crystal, symmetry, system, lab value, method, remark, result
GaAl4P3As2, Cm, "neutral As interstitial, 30-atom cell", -, DFT-PBE, -, maximum displacement of a host atom from its unrelaxed position 1.196 angstrom
lithium metagermanate, #36, "(100) slab, 9.7 Å slab", -, HSE06@PBE, -, EA 1.84 eV
Ta3CN2, R32, -, -, optB88-vdW, -, density of states within about 0.4 eV of the Fermi energy 0.420 states/eV per atom
chalcopyrite zinc germanium phosphide, -, "(110) slab, 3.9 Å slab", ZnGeP2 (I-42d): electron affinity = 3.5 eV, DFT (LDA), -, EA 4.52 eV
Cs₃RbH₄, #221, -, -, DFT-r2SCAN, -, directionally averaged hole effective mass (harmonic mean) 0.723 m_0; G_VRH 6.98 GPa; isotropic Young's modulus in the Voigt–Reuss–Hill (VRH) scheme 17.04 GPa; maximum zone-centre phonon frequency ω_max of the modelled cell 527.5 cm⁻¹; mixing energy relative to RbH and CsH in the Fm-3m structure 8.923 meV per atom; Hill-averaged Poisson ratio 0.220
ZnInAlO₄, #74, -, -, MACE-MPA-0+D3(BJ) (machine-learned potential), -, G_VRH 74.64 GPa; isotropic Young's modulus in the Voigt–Reuss–Hill (VRH) scheme 195.1 GPa
BiSbSTe2, R3m, -, -, PBE+D3(BJ), -, unit cell dimension a 4.194 angstrom; unit-cell edge length c 29.02 angstrom; mass per unit volume 6.963 g/cc; ⟨dNN⟩ 2.964 angstrom; mean interlayer d-spacing 9.674 angstrom
TaReSi₄, #12, "(100) slab, 11.9 Å slab", -, WC, -, density of states within about 0.2 eV of the Fermi energy 0.443 states/eV per atom
InGaAlSb₃, #156, "neutral V_Sb (next to 3 Al and 1 Ga), 24 atoms per supercell, pure elements as reference", -, DFT-r2SCAN, doubtful: it includes the strain energy of another functional's geometry, E_form 3.47 eV
TaWMo₂, #10, "Ti_W, 25% Ti substitution", -, LAK, -, density of states within about 0.4 eV of the Fermi energy 0.556 states/eV per atom
sodium iron arsenide, #129, "(100) slab, 9.8 Å slab", -, r2SCAN+rVV10, doubtful, density of states within about 0.2 eV of the Fermi energy 0.839 states/eV per atom
zinc-blende SiGe, #216, "(110) slab, film thickness: 11.8 Å, termination: H", -, PBE0@PBE, -, computed Eg (direct) 2.209 eV
La₂Pd₂Pt₂Ga₃Al₃, #164, -, -, PET-MAD-S 1.6 (machine-learned potential), -, cell volume per atom 18.4 A^3/atom
2H-tin disulfide, -, "two-dimensional (2D) nanosheet, 1-layer slab", "SnS2 (P-3m1): electron affinity = 4.16 eV (single crystal, 300 K, slight surface contamination, possible band bending, XPS and IPES)", HSE06@PBE, -, EA 4.94 eV
Li₄CuAg₃S₄, #121, -, -, DFT-PBEsol, -, G_VRH 20.83 GPa; isotropic Young's modulus in the Voigt–Reuss–Hill (VRH) scheme 56.45 GPa; maximum zone-centre phonon frequency ω_max of the modelled cell 388.1 cm⁻¹; mixing energy relative to LiCuS and LiAgS in the P42/mmc structure 1.417 meV per atom
C15 HfZn₂, #227, "vanadium atom occupying a Hf lattice site, 1 out of 8", -, DFT-r2SCAN, doubtful: it includes the strain energy of another functional's geometry, substitution energy E_sub 0.82 eV
NiH, Fm-3m, "(110) surface, 11.7 Å film", -, DFT-PBEsol, -, work function Φ 4.58 eV
MgCdSn₂O₆, #146, "Bi_Sn (site 1 of 2), 1 out of 8", -, PW91, -, total spin magnetic moment of the cell 0.926 μ_B; largest local magnetic moment (spin contribution) 0.144 μ_B
chalcopyrite copper indium diselenide, -, "(110) slab, 8.3 Å slab", "CuInSe2 (chalcopyrite, I-42d): electron affinity = 4.58 eV (300 K)", PBE+D3, -, EA 4.37 eV
VSb2, I4/mcm, "(101) surface, 6.3 Å film", -, DFT (LDA), -, density of states within about 0.2 eV of the Fermi energy 0.774 states/eV per atom; spin polarization near the Fermi level 17.46 %; largest local magnetic moment (spin contribution) 1.534 μ_B
ScInGa₂Al₂N₆, #8, -, -, DFT-r2SCAN, -, mean interatomic distance between gallium and its 4 nearest neighbouring atoms 1.981 angstrom; mean interatomic distance between indium and its 4 nearest neighbouring atoms 2.112 angstrom
Li₄PCl, #166, -, -, DFT-PBE, -, cell volume per atom 18.7 A^3/atom
Hf₂Zr₂N₃, #160, "W_Hf (6-fold site), 1 out of 8", -, DFT-PBE, -, substitution energy E_sub 3.59 eV
HfMoN₂, #187, -, -, PW91, -, density of states within about 0.4 eV of the Fermi energy 0.547 states/eV per atom